r2SCAN meta-GGA run on SrPdPt (Imma) finished: C44 = 48.9 GPa, C55 = 52.3 GPa, C66 = 34.4 GPa
r2SCAN+U run on Ba2Cu2NiF12 (P-1) finished: C45 = -5.4 GPa, C46 = 1.5 GPa, C56 = -3.8 GPa
r2SCAN meta-GGA run on Y₂Fe₂Al₂C (C2/m) finished: C11 = 139 GPa, C12 = 82.7 GPa, C13 = 42.4 GPa, C22 = 139 GPa, C23 = 57.4 GPa, C33 = 180 GPa
r2SCAN meta-GGA run on Sr2Ir2In3Sn (Cm) finished: C11 = 74.5 GPa, C12 = 38.3 GPa, C13 = 36.0 GPa, C22 = 125 GPa, C23 = 72.1 GPa, C33 = 104 GPa
r2SCAN meta-GGA run on HfTa₅ (Cmmm) finished: C11 = 257 GPa, C12 = 121 GPa, C13 = 143 GPa, C22 = 266 GPa, C23 = 160 GPa, C33 = 235 GPa
r2SCAN meta-GGA run on Sr₄Hf₃TiO₁₂ (P-1) finished: C44 = 98.9 GPa, C55 = 99.6 GPa, C66 = 83.6 GPa, C14 = -1.2 GPa, C15 = -6.9 GPa, C16 = -1.9 GPa
r2SCAN meta-GGA run on LaIrSn₂ (Immm) finished: C44 = 47.3 GPa, C55 = 17.9 GPa, C66 = 41.8 GPa
r2SCAN+rVV10 run on AsSe (arsenic monoselenide) (P-3m1) finished: C11 = 121 GPa, C12 = 32.4 GPa, C13 = 24.8 GPa, C33 = 32.2 GPa, C44 = 20.9 GPa, C14 = 11.4 GPa
r2SCAN+U run on Ti₂O₃ (titanium(III) oxide) (P-1) finished: C44 = 76.9 GPa, C55 = 92.0 GPa, C66 = 88.8 GPa, C14 = -5.9 GPa, C15 = 12.8 GPa, C16 = 12.4 GPa
r2SCAN meta-GGA run on Sc4IrGa3 (Pmm2) finished: C11 = 92.6 GPa, C12 = 84.3 GPa, C13 = 66.7 GPa, C22 = 154 GPa, C23 = 60.0 GPa, C33 = 179 GPa
r2SCAN meta-GGA run on MgNbO₃F (C2/m) finished: C11 = 174 GPa, C12 = 88.2 GPa, C13 = 62.1 GPa, C22 = 239 GPa, C23 = 74.5 GPa, C33 = 236 GPa
r2SCAN+rVV10 run on C12H8N2NaO8P (P-1) finished: C24 = -2.2 GPa, C25 = -1.7 GPa, C26 = 8.4 GPa, C34 = 0.8 GPa, C35 = 1.0 GPa, C36 = -0.8 GPa